First-principles data

Crystal & Space group & Case & Functional & Remark & Result \\
\hline
Al₅Mo & R3̄c & 0.2 at.% excess Al & RPBE + transition-state theory with r²SCAN vibrations & the same calculation in r2SCAN missed its lab check on diffusion in compounds; a lower path may exist & Ea(Mo, ∥ c, 300 °C) for net transport, non-tracer 4.32 eV; log10 of the mass-transport (non-tracer) diffusion coefficient of Mo along the c axis in cm²/s at 100 °C -60.6; log10 of the mass-transport (non-tracer) diffusion coefficient of Mo along the c axis in cm²/s at 300 °C -40.2; log10 of the mass-transport (non-tracer) diffusion coefficient of Mo along the c axis in cm²/s at 400 °C -34.6 \\
Mo₃Si & Pm3̄n & 0.2 at.% excess Mo & r²SCAN + transition-state theory with r²SCAN vibrations & this method missed its lab check on diffusion in compounds; a lower path may exist & activation energy for net-transport (not tracer) diffusion of Mo at 300 °C 3.92 eV; log10 of the mass-transport (non-tracer) diffusion coefficient of Mo in cm²/s at 100 °C -53.6; log10 of the mass-transport (non-tracer) diffusion coefficient of Mo in cm²/s at 300 °C -35.1; log10 of the mass-transport (non-tracer) diffusion coefficient of Mo in cm²/s at 400 °C -29.9; pre-exponential term D0 of Mo diffusion (net transport, not tracer) 0.3 cm²/s; Va of D_Mo (net-transport diffusivity, not tracer) 0.65 atomic volumes \\
Mo & Im3̄m & - & PBEsol + transition-state theory with r²SCAN vibrations & the same calculation in r2SCAN missed its lab check on diffusion in compounds, but not in pure metals & activation energy for net-transport (not tracer) diffusion of Mo at 300 °C 4.27 eV; log10 of the mass-transport (non-tracer) diffusion coefficient of Mo in cm²/s at 100 °C -59.1; log10 of the mass-transport (non-tracer) diffusion coefficient of Mo in cm²/s at 300 °C -38.9; log10 of the mass-transport (non-tracer) diffusion coefficient of Mo in cm²/s at 400 °C -33.4 \\
Al8Mo3 & C2/m & 0.2 at.% excess Al, cell with β = 101° & r²SCAN + transition-state theory with r²SCAN vibrations & this method missed its lab check on diffusion in compounds; a lower path may exist; uses lower magnetic states in which it wasn't relaxed & Arrhenius activation energy of the b-axis net-transport diffusion coefficient (not the tracer one) of Mo at 300 °C 4.12 eV; base-10 logarithm of the net-transport diffusion coefficient of molybdenum along [010], as distinct from its tracer value, in cm²/s at 100 °C -57.9; base-10 logarithm of the net-transport diffusion coefficient of molybdenum along [010], as distinct from its tracer value, in cm²/s at 300 °C -38.5; base-10 logarithm of the net-transport diffusion coefficient of molybdenum along [010], as distinct from its tracer value, in cm²/s at 400 °C -33.1; frequency factor D0 of the molybdenum net-transport diffusivity (not the tracer value), b-axis direction 0.006 cm²/s; activation volume for net-transport (non-tracer) diffusion of Mo along the b axis 0.76 atomic volumes \\
AlMo₃ & Pm3̄n & 0.2 at.% excess Mo & r²SCAN + transition-state theory with r²SCAN vibrations & this method missed its lab check on diffusion in compounds; a lower path may exist & activation energy for net-transport (not tracer) diffusion of Mo at 300 °C 5.12 eV; log10 of the mass-transport (non-tracer) diffusion coefficient of Mo in cm²/s at 100 °C -69.1; log10 of the mass-transport (non-tracer) diffusion coefficient of Mo in cm²/s at 300 °C -45.0; log10 of the mass-transport (non-tracer) diffusion coefficient of Mo in cm²/s at 400 °C -38.3; pre-exponential term D0 of Mo diffusion (net transport, not tracer) 1 cm²/s; Va of D_Mo (net-transport diffusivity, not tracer) 0.73 atomic volumes \\